Formula & Space group & Method & Density of states N(E) averaged over approximately E$_{F}$ ± 0.2 eV [states/eV per atom] \\
\hline
NbSn$_{2}$S$_{4}$Se$_{2}$ & C2/m & r²SCAN & 0.224 \\